Calculated properties

## amorphous In2O3, O atom (of a hydroxyl; neighbours In at 2.11 Å (which has 6 O), In at 2.20 Å (6 O), In at 2.33 Å (6 O); H at 0.974 Å; 0.97 Å from the defect) at interstitial H (charge +1; as a hydroxyl; nearest metals In at 2.5 Å, In at 2.6 Å, In at 2.6 Å, In at 3.0 Å and In at 3.4 Å), 1 eV broadening, energy scale calibrated to ZnO's measured peak
r²SCAN with half a core hole results
remark: not checked against measurements; a learned potential made the glass
peak absorption cross section at the oxygen K edge (1st peak out of 2): 1.60 Mb
O K-edge XANES peak height (absolute cross section, 2nd of 2 peaks): 1.08 Mb

## (2×2)-O_fcc/Ir(111) at θ_O = 0.25, surface Ir atom (bonded to 9 Ir, and to Cl of the adsorbate; 1.2 Å below the adsorbate-free surface's top heavy atom; one of 2 alike) beside reacted GaCl3 (split into Cl2Ga (on Ir) and Cl (on Ir)), coverage 0.98 per nm²
r²SCAN on r²SCAN+rVV10 geometries results
remark: other products may be lower
atoms-in-molecules (AIM) charge on Ir in the ground state: 0.09 e
Q_Bader of Ir (final state, incl. core-hole charge): -0.08 e
highest minus lowest initial-state Ir 4f7/2 core-level shift (CLS) among like atoms: 0.13 eV

## In-Ga-Zn oxide (amorphous, 1:1:2 metal atomic ratio), O atom (neighbours Zn at 1.88 Å (which has 3 O), Zn at 1.93 Å (5 O), Zn at 1.94 Å (4 O); 3.32 Å from the defect) at an O vacancy (charge 0; the missing O was bonded to 2 In and 2 Zn; nearest metals Zn at 1.7 Å, In at 2.0 Å, In at 2.1 Å, Zn at 2.4 Å and In at 3.2 Å)
r²SCAN with a full core hole results
remark: such values missed their lab check; a learned potential made the glass
O K-edge XAS onset shift vs. the same atom in the defect-free structure: -0.30 eV
O K-edge absorption centroid shift relative to the same atom without the defect: 0.27 eV

## a free-standing (010) film of 6 cation layers cut from non-polar orthorhombic (Pbcn) HfO2, indexed on a 4.9 × 5.7 × 5.2 Å cell, with 1 H2O taken up on each face per 25 Å² cell
LDA on r²SCAN+rVV10 geometries results
remark: not checked against measurements; it may have no barrier to the lower form; only metastable
energy with respect to the bulk monoclinic (P21/c) phase and isolated H2O at 0 K: 313.6 meV per cation